G0W0 from r²SCAN (with r²SCAN's spin-orbit coupling added) predicts that Ga3AsSe3 (space group Cm) has a computed smallest direct gap from G0W0 with spin-orbit coupling of 1.65 eV and a computed E_g,dir − E_g (G0W0+SOC) of 0.02 eV. DFT-r2SCAN gives Hf2ZrSi2Se (space group Pmmn) a ρ of 8.89 g/cm^3, an energy of cohesion of 6.10 eV/atom and a N(E_F) of 0.338 per eV per atom. r²SCAN+U predicts that SrLa2O4 (space group R-3m) has a formation energy of -3.54 eV/atom. DFT-PBEsol gives a neutral oxygen vacancy defect (VO) in Ti2IrO6 (space group P4_2/mnm) (at the O-rich extreme) an E_form of 3.13 eV. r²SCAN+U+rVV10 gives a (0 0 1) slab of LuCu3O6 (space group C2/m) a valence band maximum below the vacuum level of 7.19 eV. r²SCAN+rVV10 gives a (1 1 0) slab of B3 aluminum phosphide an EA (semi-local DFT) of 4.08 eV and an ionisation energy I at the semilocal level of 5.95 eV. r²SCAN+D4 predicts that WS (tungsten monosulfide) (space group R-3m) has a formation energy of -0.37 eV/atom. DFT-r2SCAN gives a helium interstitial defect (He_{i}) in Sr2CaFeSi4O12 (space group C2) a change in total magnetic moment of the cell on adding one He atom of 0.00 μ_B. DFT-r2SCAN gives La12BiMg3Al5Se27 (space group P1) a bulk modulus B_0 of 48 GPa. DFT-r2SCAN predicts that a (1 1 0) slab of MnCo2B (space group Pnma) has a surface energy σ of 2.53 J/m2. r²SCAN+U predicts that Sr2ZnO3 (space group Immm) has a computed smallest direct band-gap energy E_g,dir of 1.49 eV. r²SCAN+rVV10 predicts that the (10-11) surface of WB4 (space group R-3m) has a surface energy σ of 2.75 J/m2. DFT-r2SCAN gives chalcopyrite copper aluminum ditelluride a V/N of 27.4 Å³/atom. DFT-HSE06 predicts that Ca7Cu8ZnO16 (space group P-4m2) has a maximum local moment m_max of 0.66 μ_B and a magnetization of 0.00 T. r²SCAN+rVV10 gives SnGe2As4 (space group I-4) a ρ of 5.42 g/cm^3, an energy relative to the most stable decomposition products of 47 meV atom⁻¹ and an energy of cohesion of 3.43 eV/atom. r²SCAN+U+rVV10 predicts that a (10-13) slab of majindeite (Mg2Mo3O8) (remark: may be polar) has a surface energy σ of 1.67 J/m2. r²SCAN+U gives Fe7O9F3 (space group R3) a formation energy of -1.84 eV/atom. DFT-r2SCAN predicts that LuV31C31H (space group C2/m) has a bulk modulus B_0 of 294 GPa. r²SCAN+rVV10 gives Cs2Ge3Te4 (space group P-3) a V/N of 39.2 Å³/atom. r²SCAN+rVV10 gives Y3Co2Al3H (space group Amm2) a maximum local moment m_max of 1.50 μ_B, a magnetization of 0.14 T, an absolute DOS spin polarization at E_F of 2 % and an energy gain of the FM state over the most stable alternative spin configuration of 63 meV per magnetic atom. DFT-r2SCAN gives Sc2Ni2In (space group P4/mbm) a ρ of 6.34 g/cm^3, an energy relative to the most stable decomposition products of 14 meV atom⁻¹, an energy of cohesion of 4.48 eV/atom and a N(E_F) of 0.53 per eV per atom. DFT-r2SCAN predicts that ScZrTi2N4 (space group R-3m) has a magnetic moment of 0.00 μB per atom. DFT-HSE06 gives K3Zn3As2P (space group Cmcm) a computed VBM–CBM gap of 1.35 eV. DFT-HSE06 predicts that HgGa2Se2 (space group R-3m) has a computed smallest direct band-gap energy E_g,dir of 1.70 eV. In the lab, ZnSiP2 (I-42d) shows a band gap of 2.05 eV (chalcopyrite, single crystal, 298 K, approximate value). DFT-HSE06 predicts that chalcopyrite zinc silicon phosphide (space group I-42d) has a computed VBM–CBM gap of 2.00 eV. DFT-r2SCAN predicts that RhAg12Au7Zn8 (space group R3m) has a shear modulus μ of 25 GPa and a Young's modulus of 71 GPa. DFT-r2SCAN predicts that Ti2MnFe (space group Fm-3m) has a magnetic moment of 0.48 μB per atom. In the lab, AgAlS2 (chalcopyrite, I-42d) shows a band gap of 3.13 eV. DFT-HSE06 predicts that AgAlS2 (silver aluminium sulfide) (space group Pna2_1) has a computed smallest direct band-gap energy E_g,dir of 3.34 eV. r²SCAN+rVV10 gives Be2Si2C3 (space group P42/nmc) a ρ of 2.98 g/cm^3, an energy relative to the most stable decomposition products of 133 meV atom⁻¹ and an energy of cohesion of 5.97 eV/atom. DFT-r2SCAN gives HfTiN (space group Cmmm) a magnetic moment of 0.00 μB per atom. DFT-r2SCAN gives Y4Hf4N9 (space group Immm) a ρ of 8.40 g/cm^3, an energy relative to the most stable decomposition products of 29 meV atom⁻¹, an energy of cohesion of 6.94 eV/atom and a N(E_F) of 0.12 per eV per atom. r²SCAN+U predicts that Y7Cu16TaO32 (space group C2) has a computed derivative of the energy gap with respect to ln V of 0.29 eV, a band gap pressure coefficient of -1.6 meV per GPa and an increase in the magnetic moments when the cell volume grows by 1% of 0.07 %.